Q: What does MEAM (force field) give for the (001) surface of Pt-Cu compound Pt2Cu (Cmcm, No. 63) (film 5.8 angstroms in thickness)?
A: The surface energy is 2.1 J/m².

Task: estimate the vdW-DF-cx result for the (110) surface of BaAs2Te2Se6 (P-1, No. 2) (film 4.3 angstroms in thickness) (remark: doubtful: it includes the strain energy of another functional's geometry).
Answer: surface energy 0.3 J/m²

Task: estimate the SevenNet-0 (machine-learned potential) result for the (010) surface of copper mercury tin sulfide Cu2HgSnS4 (Pmn21, No. 31) (film 13.4 angstroms in thickness).
Answer: surface energy 0.4 J/m²

Task: estimate the LDA result for the (110) surface of Pt4NiAg (P4/mmm) (5.8 Å film) (remark: doubtful: it includes the strain energy of another functional's geometry).
Answer: surface energy 2.6 J/m²

Task: estimate the HSE06 result for the (110) surface of Co2PtNi2Al5 (P4/mmm) (8.0 Å film) (remark: doubtful: it includes the strain energy of another functional's geometry).
Answer: surface energy 1.9 J/m²

Task: estimate the MACE-MPA-0 (machine-learned potential) result for the (100) surface of In5GaSb6 (C2) (13.7 Å film).
Answer: surface energy 0.4 J/m²

Q: What does TM give for the (11-20) surface of Ru-Ir compound RuIr3 (R-3m, No. 166) (film 4.0 angstroms in thickness) (remark: doubtful: it includes the strain energy of another functional's geometry)?
A: The surface energy is 3.5 J/m².

Task: estimate the LDA result for the (100) surface of La-Ag-Al compound LaAg3Al (I4mm, No. 107) (film 6.4 angstroms in thickness) (remark: doubtful: it includes the strain energy of another functional's geometry).
Answer: surface energy 1.1 J/m²

Q: What does EAM (force field) give for the (0001) surface of W3Mo2 (R-3m) (9.1 Å film)?
A: The surface energy is 3.3 J/m².

Q: What does N12 give for the (100) surface of yttrium silver sulfide YAgS2 (P2/m, No. 10) (film 19.4 angstroms in thickness) (remark: doubtful: it includes the strain energy of another functional's geometry)?
A: The surface energy is 0.3 J/m².

Task: estimate the HSE06 result for the (110) surface of Ti-Nb-Fe compound Ti3NbFe2 (P4/mmm, No. 123) (film 8.3 angstroms in thickness) (remark: doubtful: it includes the strain energy of another functional's geometry).
Answer: surface energy 2.7 J/m²

Task: estimate the PBEsol result for the (110) surface of Al2GeS (I-42d) (9.9 Å film).
Answer: surface energy 0.7 J/m²